Computed values

* Rb₂TiSe₂S in P1̄: r²SCAN+rVV10 enthalpy of formation -1.5 eV per atom
* Li2InSbI6 in R-3: r²SCAN+rVV10 enthalpy of formation -0.8 eV per atom
* Rb₃ScSb₂Se₆ in C2/m: r²SCAN+rVV10 enthalpy of formation -1.1 eV per atom
* MnPdPt4As in P4/mmm: r²SCAN enthalpy of formation -0.4 eV per atom
* La4In3Sn in I4/mmm: r²SCAN enthalpy of formation -0.7 eV per atom
* CoIrBi₆ in C2/m: r²SCAN+rVV10 enthalpy of formation 0.0 eV per atom
* C₁₄H₂₄O₂ in P2₁: r²SCAN+rVV10 enthalpy of formation -0.2 eV per atom
* Rb4Ac3PuO8 in R-3m: r²SCAN+U enthalpy of formation -2.8 eV per atom
* RaNbF₆ in C2/m: r²SCAN enthalpy of formation -3.6 eV per atom
* Na3PmTb2Te6 in C2/m: r²SCAN+rVV10 enthalpy of formation -1.6 eV per atom
* Ca₆Ag₂P in P2₁/c: r²SCAN enthalpy of formation -0.5 eV per atom
* C7H16N2O4 in P21: r²SCAN+rVV10 enthalpy of formation -0.5 eV per atom
* Na₃CuO₂ in Ibam: r²SCAN enthalpy of formation -1.2 eV per atom
* Ra₃Ta₂VO₉ in P3̄m1: r²SCAN+U enthalpy of formation -3.2 eV per atom
* Zr₃Cu₂ in P4/mmm: r²SCAN enthalpy of formation -0.1 eV per atom
* Mg2Ru2P in P4/mbm: r²SCAN enthalpy of formation -0.5 eV per atom
* Cu₂CoF₆ in C2/m: r²SCAN+U enthalpy of formation -1.9 eV per atom
* TiNiB4 in P6/mmm: r²SCAN enthalpy of formation -0.5 eV per atom
* NaCaHoBr₆ in P3̄1c: r²SCAN+rVV10 enthalpy of formation -2.1 eV per atom
* Mo2O4(P2O7) in Pnma: r²SCAN enthalpy of formation -2.2 eV per atom
* Ho2CoGe2 in C2/m: r²SCAN enthalpy of formation -0.8 eV per atom
* Sc₂Ru₄Ga₃ in C2/m: r²SCAN enthalpy of formation -0.5 eV per atom
* Sc₃Sn₇ in Cmmm: r²SCAN enthalpy of formation -0.4 eV per atom
* Co13Ir2 in P-1: r²SCAN enthalpy of formation 0.0 eV per atom